Calculated properties

FeGe [P4/mmm, tetragonal] by r2SCAN meta-GGA → ρ 8.50 g/cm^3, ΔE vs. competing phases 321 meV/atom, E_coh 4.00 eV/atom, density of states at the Fermi level 0.36 per eV per atom
P63/mmc WSe2(0001) on Pm-3m SrTiO3(100) by r²SCAN+rVV10 → separation work 0.500 J m-2, shortest nearest-neighbour distance across the interface 3.01 Å, interfacial dipole -0.233 eV
Fm-3m Pd(111) on P6/mmm SrPd5(10-10), fit 4 by r²SCAN+rVV10 → separation work 2.98 J m-2, shortest nearest-neighbour distance across the interface 2.49 Å, work function of Pd minus that of SrPd5 0.0462 eV
Ti3Pt/a-HfO2 interface by r²SCAN with HSE06 band edges (remark: a learned potential made the glass; doubtful) → Schottky barrier to the valence band 4.23 eV
film of tetragonal PdHg(101) on orthorhombic CdP2(110) by r²SCAN+rVV10 → shortest nearest-neighbour distance across the interface 2.37 Å, interfacial dipole 0.546 eV
Fm-3m NaBr(110) on Ia-3 Sc2O3(110) by r²SCAN+rVV10 with HSE06 band edges → ΔE_v (NaBr relative to Sc2O3) 0.421 eV, ΔE_c (NaBr relative to Sc2O3) 0.0725 eV
junction between GaN and In0.1875Al0.25Ga0.5625N, strained to GaN (10−10) by HSE06+SOC (remark: this method failed a lab check: barrier for holes) → ΔE_v (GaN relative to In0.1875Al0.25Ga0.5625N) 0.0589 eV
film of face-centered cubic Au(100) on orthorhombic PdSe2(001) by r²SCAN+rVV10 → shortest nearest-neighbour distance across the interface 2.56 Å, interfacial dipole 0.460 eV
P2/c InNbO4(010) on R-3c Al2O3(01-12) by r²SCAN+rVV10 with HSE06 band edges → ΔE_v (InNbO4 relative to Al2O3) -0.282 eV, ΔE_c (InNbO4 relative to Al2O3) -3.61 eV
Fm-3m Ag(100) on C2/m Ni3Sn4(001) by r²SCAN+rVV10 → separation work 2.12 J m-2, shortest nearest-neighbour distance across the interface 2.77 Å, work function of Ag minus that of Ni3Sn4 -0.0756 eV
Cr2O3 [R-3c] by r2SCAN meta-GGA → ΔE_f -2.45 eV/atom [measured: formation enthalpy -1141 kJ/mol (trigonal)]
rhombohedral Sr3P2O8(0001) grown on cubic K2Se(111) by r²SCAN+rVV10 with HSE06 band edges → ΔE_v (Sr3P2O8 relative to K2Se) -1.84 eV, ΔE_c (Sr3P2O8 relative to K2Se) 2.73 eV
film of CrB-type NiB(110) on orthorhombic perovskite YScO3(001) by r²SCAN+rVV10 (remark: this method failed a lab check: work of separation) → separation work 1.67 J m-2
film of monoclinic ZnAs2(100) on cubic C(100) by r²SCAN+rVV10 → shortest nearest-neighbour distance across the interface 1.94 Å
film of tetragonal MgF2(110) on tetragonal AgInSe2(101) by r²SCAN+rVV10 → separation work 0.571 J m-2, shortest nearest-neighbour distance across the interface 2.30 Å, interfacial dipole -0.281 eV
face-centered cubic Au(111)/K2NiF4-type Ba2ZrS4(001) contact by r²SCAN+rVV10 with HSE06 band edges (remark: this method failed a lab check: a barrier's change between two metals on one substrate) → Schottky barrier to the conduction band -0.148 eV, Schottky barrier to the valence band 1.51 eV